DFT results

Calculations on Mg3SSe2 (space group P3m1) with PBEsol yield a lowest Γ-point phonon frequency excluding acoustic modes (imaginary reported as negative) of 32.53 1/cm, an average ε∞ of 4.538, a mean long-wavelength refractive index of 2.130 and an optical birefringence (extraordinary minus ordinary) of 0.028.